First-principles data

tetragonal DyTi<sub>2</sub>Co<sub>2</sub> (I4/mmm) | SevenNet-0 (machine-learned potential) (remark: doubtful: it relaxed to a cell whose proportions differ from the given one's by over 8%) | G<sub>VRH</sub> 30.51 GPa | E<sub>VRH</sub> 84.87 GPa | second-order elastic constant C<sub>11</sub> 145.3 GPa | second-order elastic constant C<sub>12</sub> 110.8 GPa | second-order elastic constant C<sub>13</sub> 116.9 GPa | second-order elastic constant C<sub>33</sub> 208.9 GPa
rhombohedral CaAl<sub>2</sub>B<sub>2</sub>O<sub>7</sub> (R32) | MACE-MPA-0 (machine-learned potential) | G<sub>VRH</sub> 36.10 GPa | E<sub>VRH</sub> 96.59 GPa | second-order elastic constant C<sub>11</sub> 185.2 GPa | second-order elastic constant C<sub>12</sub> 64.54 GPa | second-order elastic constant C<sub>13</sub> 54.47 GPa | second-order elastic constant C<sub>33</sub> 176.0 GPa
Sr2Li2CoO2S2 (I4/mmm) | MACE-MPA-0 (machine-learned potential) (remark: doubtful: it relaxed to a cell whose proportions differ from the given one's by over 8%) | G<sub>VRH</sub> 43.58 GPa | E<sub>VRH</sub> 108.0 GPa | second-order elastic constant C<sub>11</sub> 138.4 GPa | second-order elastic constant C<sub>12</sub> 49.29 GPa | second-order elastic constant C<sub>13</sub> 37.16 GPa | second-order elastic constant C<sub>33</sub> 104.0 GPa
rock-salt CsF (Fm-3m) | GGA-PBEsol | G<sub>VRH</sub> 10.95 GPa | E<sub>VRH</sub> 28.81 GPa | second-order elastic constant C<sub>11</sub> 50.34 GPa | second-order elastic constant C<sub>12</sub> 13.80 GPa | second-order elastic constant C<sub>44</sub> 7.68 GPa | Poisson's ratio (Voigt–Reuss–Hill average) 0.315; vs lab value: shear modulus = 9.61 GPa (NaCl structure, polycrystal, 298 K, Voigt-Reuss-Hill average of single-crystal constants, from single-crystal elastic constants), Young's modulus = 25.41 GPa (NaCl structure, polycrystal, 298 K, Voigt-Reuss-Hill average of single-crystal constants, from single-crystal elastic constants), C11 = 44.06 GPa (NaCl structure), C12 = 12.45 GPa (300 K), C44 = 7.58 GPa (rocksalt), Poisson's ratio = 0.323 (NaCl structure, polycrystal, 298 K, Voigt-Reuss-Hill average of single-crystal constants, from single-crystal elastic constants)
rhombohedral Au<sub>8</sub>SF<sub>6</sub> (R-3) | PET-MAD-S 1.6 (machine-learned potential) | G<sub>VRH</sub> 10.07 GPa | E<sub>VRH</sub> 29.08 GPa | second-order elastic constant C<sub>11</sub> 103.3 GPa | second-order elastic constant C<sub>12</sub> 85.20 GPa | second-order elastic constant C<sub>13</sub> 79.73 GPa | second-order elastic constant C<sub>33</sub> 95.17 GPa
Hf₂SSeTe₂ (P3m1, trigonal) | r2SCAN+rVV10 | G<sub>VRH</sub> 21.65 GPa | E<sub>VRH</sub> 52.80 GPa | second-order elastic constant C<sub>11</sub> 105.3 GPa | second-order elastic constant C<sub>12</sub> 21.74 GPa | second-order elastic constant C<sub>13</sub> 9.63 GPa | second-order elastic constant C<sub>33</sub> 33.87 GPa
orthorhombic Ga<sub>5</sub>Sb<sub>3</sub>Se<sub>3</sub> (Pmm2) | PET-OMAD-S (machine-learned potential) | G<sub>VRH</sub> 17.93 GPa | E<sub>VRH</sub> 45.41 GPa | Poisson's ratio (Voigt–Reuss–Hill average) 0.266 | speed of sound (longitudinal, polycrystalline) 3.294 km/s | transverse sound velocity v<sub>t</sub> of the polycrystalline aggregate 1.859 km/s | Debye temperature from elastic wave velocities 203.6 K
Sn4GeSe5 (I4) | GGA-PBEsol | G<sub>VRH</sub> 24.04 GPa | E<sub>VRH</sub> 62.21 GPa | second-order elastic constant C<sub>11</sub> 127.6 GPa | second-order elastic constant C<sub>12</sub> 26.24 GPa | second-order elastic constant C<sub>13</sub> 7.61 GPa | second-order elastic constant C<sub>33</sub> 117.2 GPa
orthorhombic Zn<sub>3</sub>Hg<sub>3</sub>SeTe<sub>5</sub> (Pmm2) | PET-OMat-S+D3(BJ) (machine-learned potential) | G<sub>VRH</sub> 16.31 GPa | E<sub>VRH</sub> 43.67 GPa | Poisson's ratio (Voigt–Reuss–Hill average) 0.338 | speed of sound (longitudinal, polycrystalline) 3.120 km/s | transverse sound velocity v<sub>t</sub> of the polycrystalline aggregate 1.542 km/s | Debye temperature from elastic wave velocities 164.8 K
ScGa2AlN4 (P-42m) | PET-OMat-S (machine-learned potential) | G<sub>VRH</sub> 76.20 GPa | E<sub>VRH</sub> 197.2 GPa | second-order elastic constant C<sub>11</sub> 228.4 GPa | second-order elastic constant C<sub>12</sub> 129.4 GPa | second-order elastic constant C<sub>13</sub> 124.6 GPa | second-order elastic constant C<sub>33</sub> 224.2 GPa
tetragonal AgIn<sub>3</sub>As<sub>2</sub>Se<sub>2</sub> (P-4m2) | SevenNet-l3i5 (machine-learned potential) | G<sub>VRH</sub> 17.30 GPa | E<sub>VRH</sub> 46.36 GPa | second-order elastic constant C<sub>11</sub> 77.55 GPa | second-order elastic constant C<sub>12</sub> 28.73 GPa | second-order elastic constant C<sub>13</sub> 39.65 GPa | second-order elastic constant C<sub>33</sub> 62.25 GPa
tetragonal BaPtZn<sub>3</sub> (I4mm) | PET-OMAD-S (machine-learned potential) | G<sub>VRH</sub> 19.89 GPa | E<sub>VRH</sub> 53.86 GPa | second-order elastic constant C<sub>11</sub> 90.41 GPa | second-order elastic constant C<sub>12</sub> 34.59 GPa | second-order elastic constant C<sub>13</sub> 54.71 GPa | second-order elastic constant C<sub>33</sub> 86.12 GPa
Pt4Zn3Al (I4/mmm) | SevenNet-l3i5 (machine-learned potential) | G<sub>VRH</sub> 36.87 GPa | E<sub>VRH</sub> 103.6 GPa | second-order elastic constant C<sub>11</sub> 230.7 GPa | second-order elastic constant C<sub>12</sub> 166.1 GPa | second-order elastic constant C<sub>13</sub> 154.8 GPa | second-order elastic constant C<sub>33</sub> 228.8 GPa
trigonal Hg<sub>4</sub>STe<sub>3</sub> (P3m1) | GGA-PBEsol | G<sub>VRH</sub> 12.99 GPa | E<sub>VRH</sub> 35.48 GPa | second-order elastic constant C<sub>11</sub> 61.33 GPa | second-order elastic constant C<sub>12</sub> 37.94 GPa | second-order elastic constant C<sub>13</sub> 30.61 GPa | second-order elastic constant C<sub>33</sub> 75.73 GPa
Zr2NbC2N (P-3m1) | PET-OMAD-S (machine-learned potential) | G<sub>VRH</sub> 153.5 GPa | E<sub>VRH</sub> 380.1 GPa | second-order elastic constant C<sub>11</sub> 430.0 GPa | second-order elastic constant C<sub>12</sub> 135.4 GPa | second-order elastic constant C<sub>13</sub> 156.8 GPa | second-order elastic constant C<sub>33</sub> 415.7 GPa
monoclinic Cr<sub>10</sub>MnCu (C2/m) | SevenNet-l3i5 (machine-learned potential) | G<sub>VRH</sub> 63.20 GPa | E<sub>VRH</sub> 172.1 GPa | highest Γ-point phonon frequency of the simulation cell 337.8 cm⁻¹ | ΔH<sub>mix</sub> relative to Cr<sub>5</sub>Cu (Cmmm) and Cr<sub>5</sub>Mn (Cmmm) 8.606 meV atom⁻¹ | Poisson's ratio (Voigt–Reuss–Hill average) 0.361 | speed of sound (longitudinal, polycrystalline) 6.166 km/s
Cr3WSi8 (C222) | HSE06 hybrid DFT | G<sub>VRH</sub> 152.0 GPa | E<sub>VRH</sub> 373.4 GPa | highest Γ-point phonon frequency of the simulation cell 504.1 cm⁻¹ | Poisson's ratio (Voigt–Reuss–Hill average) 0.228 | speed of sound (longitudinal, polycrystalline) 8.125 km/s | transverse sound velocity v<sub>t</sub> of the polycrystalline aggregate 4.822 km/s
Li2TlSbBr6 (R-3) | PET-OMat-S (machine-learned potential) | G<sub>VRH</sub> 6.31 GPa | E<sub>VRH</sub> 16.28 GPa | second-order elastic constant C<sub>11</sub> 26.59 GPa | second-order elastic constant C<sub>12</sub> 9.20 GPa | second-order elastic constant C<sub>13</sub> 7.06 GPa | second-order elastic constant C<sub>33</sub> 18.43 GPa
trigonal Zn<sub>2</sub>Al<sub>2</sub>Se<sub>3</sub>Te<sub>2</sub> (P-3m1) | PET-OMAD-S+D3(BJ) (machine-learned potential) | G<sub>VRH</sub> 22.47 GPa | E<sub>VRH</sub> 58.02 GPa | second-order elastic constant C<sub>11</sub> 88.98 GPa | second-order elastic constant C<sub>12</sub> 35.61 GPa | second-order elastic constant C<sub>13</sub> 22.26 GPa | second-order elastic constant C<sub>33</sub> 80.70 GPa
monoclinic RbTaOBr<sub>4</sub> (C2) | HSE06+D3(BJ) | G<sub>VRH</sub> 15.29 GPa | E<sub>VRH</sub> 36.83 GPa | Poisson's ratio (Voigt–Reuss–Hill average) 0.205
trigonal Co<sub>2</sub>Cd<sub>2</sub>Ge (P-3m1) | SevenNet-0 (machine-learned potential) | G<sub>VRH</sub> 21.62 GPa | E<sub>VRH</sub> 59.90 GPa | second-order elastic constant C<sub>11</sub> 123.5 GPa | second-order elastic constant C<sub>12</sub> 92.40 GPa | second-order elastic constant C<sub>13</sub> 69.19 GPa | second-order elastic constant C<sub>33</sub> 96.31 GPa
monoclinic Cs<sub>3</sub>At<sub>2</sub>IBr<sub>3</sub>Cl<sub>3</sub> (Cm) | GGA-PBEsol | G<sub>VRH</sub> 5.10 GPa | E<sub>VRH</sub> 13.22 GPa | Poisson's ratio (Voigt–Reuss–Hill average) 0.295 | speed of sound (longitudinal, polycrystalline) 1.916 km/s | transverse sound velocity v<sub>t</sub> of the polycrystalline aggregate 1.033 km/s
monoclinic KY<sub>2</sub>NbO<sub>6</sub> (C2/m) | MACE-MPA-0 (machine-learned potential) | G<sub>VRH</sub> 45.93 GPa | E<sub>VRH</sub> 119.0 GPa | Poisson's ratio (Voigt–Reuss–Hill average) 0.296 | speed of sound (longitudinal, polycrystalline) 5.849 km/s | transverse sound velocity v<sub>t</sub> of the polycrystalline aggregate 3.149 km/s | Debye temperature from elastic wave velocities 428.8 K
triclinic GaPSSe<sub>3</sub> (P1) | PET-MAD-S 1.6 (machine-learned potential) | G<sub>VRH</sub> 15.54 GPa | E<sub>VRH</sub> 38.04 GPa | Poisson's ratio (Voigt–Reuss–Hill average) 0.224 | speed of sound (longitudinal, polycrystalline) 3.317 km/s | transverse sound velocity v<sub>t</sub> of the polycrystalline aggregate 1.979 km/s | Debye temperature from elastic wave velocities 220.8 K